Cs2Au3O2Cl (R-3m) by GGA-PBE → E_f -0.79 eV atom⁻¹
TaMo3Be8 (P3m1) by r²SCAN → calculated band gap 0.00 eV
V3B (Cmcm) by GGA-PBE → volume per atom 11.3 Å3/atom
Mn2BS4 (Fd-3m) by GGA-PBE → volume per atom 13.8 Å3/atom
Cs2AgRuCl6 (Fm-3m) by r2SCAN+rVV10 → largest site-resolved magnetic moment 0.75 μ_B, saturation magnetic polarisation Js 0.00 T
CsFe2P2 (I4/mmm) by r2SCAN+rVV10 → crystallographic density Dx 4.73 g/cm3, energy above the convex hull of competing phases -38 meV per atom, cohesive energy of the solid 4.04 eV atom⁻¹, electronic density of states at the Fermi level N(EF) 0.38 per eV per atom
Cr4ZnSb4Te (P3m1) by r²SCAN → net magnetic moment μ 0.01 μ_B/atom
LiScW2O8 (P2) by r²SCAN → volume per atom 11.3 Å3/atom
BaCrF4 (R-3), transition: Curie by r2SCAN+U fit to orders, Monte Carlo → Curie temperature from energy mapping 54 K
BeAlB (P-3m1) by r²SCAN → net magnetic moment μ 0.00 μ_B/atom
K2CaSc2S5 (P2_1/m) by r2SCAN+rVV10 → E_f -2.11 eV atom⁻¹
Mn15CrO24 (R-3) by r2SCAN+U → E_f -2.04 eV atom⁻¹
Fe2Ga2TiN5 (P1) by r²SCAN → crystallographic density Dx 5.30 g/cm3, energy above the convex hull of competing phases 117 meV per atom, cohesive energy of the solid 4.95 eV atom⁻¹
AgFeO2 (Pna2_1) by r2SCAN+U → net magnetic moment μ 0.00 μ_B/atom
ScRu3C (Pm-3m) by r²SCAN → E_f -0.30 eV atom⁻¹
KMn4Sb2As (P4/mmm) by GGA-PBE → net magnetic moment μ 0.00 μ_B/atom